Calculations on hexagonal Zr6CrSn2 (No. 189) with DFT (r2SCAN) yield a mean Bader basin volume (Zr) of 18.9 Å³, a mean Bader basin volume (Cr) of 24.0 Å³ and a mean Bader basin volume (Sn) of 31.2 Å³.
Calculations on cubic Pt4Sn12Bi (No. 204) with DFT (r2SCAN) yield a mean Bader basin volume (Pt) of 25.0 Å³, a mean Bader basin volume (Sn) of 25.1 Å³ and a mean Bader basin volume (Bi) of 31.2 Å³.
Calculations on mückeite (BiCuNiS3) with DFT (r2SCAN) yield a mean Bader basin volume (Bi) of 23.7 Å³, a mean Bader basin volume (Cu) of 13.0 Å³, a mean Bader basin volume (Ni) of 12.3 Å³ and a mean Bader basin volume (S) of 21.8 Å³.
With DFT (r2SCAN), we obtain for Ti2RhIr5 (Pbam) a mean Bader basin volume (Ti) of 8.4 Å³, a mean Bader basin volume (Rh) of 14.7 Å³ and a mean Bader basin volume (Ir) of 16.5 Å³.
Calculations on tetragonal AgHgInF6 (No. 102) with DFT (r2SCAN) yield a mean Bader basin volume (Ag) of 20.2 Å³, a mean Bader basin volume (Hg) of 19.0 Å³, a mean Bader basin volume (In) of 11.4 Å³ and a mean Bader basin volume (F) of 15.6 Å³.
With DFT (r2SCAN), we obtain for tetragonal Yb2Pd2Cd (No. 127) a mean Bader basin volume (Yb) of 16.4 Å³, a mean Bader basin volume (Pd) of 25.0 Å³ and a mean Bader basin volume (Cd) of 25.7 Å³.
With DFT (r2SCAN), we obtain for tetragonal Sc5HfIn4 (No. 123) a mean Bader basin volume (Sc) of 13.9 Å³, a mean Bader basin volume (Hf) of 32.4 Å³ and a mean Bader basin volume (In) of 30.8 Å³.
With r2SCAN+rVV10, we obtain for rhombohedral Pd3Se4 (No. 166) a mean Bader basin volume (Pd) of 16.2 Å³ and a mean Bader basin volume (Se) of 21.9 Å³.
Calculations on orthorhombic CaCu2In5 (No. 71) with DFT (r2SCAN) yield a mean Bader basin volume (Ca) of 16.7 Å³, a mean Bader basin volume (Cu) of 18.8 Å³ and a mean Bader basin volume (In) of 24.8 Å³.
Calculations on Rb4BeH6 (Cm) with DFT (r2SCAN) yield a mean Bader basin volume (Rb) of 30.5 Å³, a mean Bader basin volume (Be) of 2.3 Å³ and a mean Bader basin volume (H) of 18.1 Å³.
Calculations on tetragonal Cu5SiSb (No. 123) with DFT (r2SCAN) yield a mean Bader basin volume (Cu) of 12.8 Å³, a mean Bader basin volume (Si) of 13.7 Å³ and a mean Bader basin volume (Sb) of 20.7 Å³.
With r2SCAN+rVV10, we obtain for rhombohedral La2FeSi (No. 160) a mean Bader basin volume (La) of 35.1 Å³, a mean Bader basin volume (Fe) of 19.9 Å³ and a mean Bader basin volume (Si) of 22.8 Å³.